Computed values

| Crystal | Case | Method | Result |
|---|---|---|---|
| the second transition state in the aqueous cleavage of the Si-Ge bond of Si(OH)3-Ge(SiH3)3 (a cluster model of SiGe) by water | 3 further explicit waters, in pure water, associative path; at this point: Si-Ge breaks and H transfer | ωB97M-V/SMD//B3LYP-D4 | Si-Ge Wiberg bond order (bond to the leaving group) 0.62; intrinsic atomic orbital charge on the central Si 1.69 e; intrinsic atomic orbital charge on the leaving Ge -0.49 e |
| the second transition state in the aqueous cleavage of the Si-Ge bond of SiF3-Ge(SiH3)3 (a cluster model of SiGe) by F⁻ | 3 further explicit waters, etchant at 1 mol/L, associative path; at this point: Si-O forms | ωB97M-V/SMD//B3LYP-D4 | Si-Ge Wiberg bond order (bond to the leaving group) 0.82; intrinsic atomic orbital charge on the central Si 1.75 e; intrinsic atomic orbital charge on the leaving Ge -0.37 e; Si-O Wiberg bond order (forming bond) 0.09 |
| the intermediate in the aqueous oxidation of the Si-Ge bond of Si(OH)F2-GeH3 (a cluster model of SiGe) by H2O2 | 3 further explicit waters, etchant at 1 mol/L, multistep oxidation; at this point: adduct | ωB97M-V/SMD//B3LYP-D4 | Si-Ge Wiberg bond order (bond to the leaving group) 0.84; intrinsic atomic orbital charge on the central Si 1.65 e; intrinsic atomic orbital charge on the leaving Ge 0.11 e |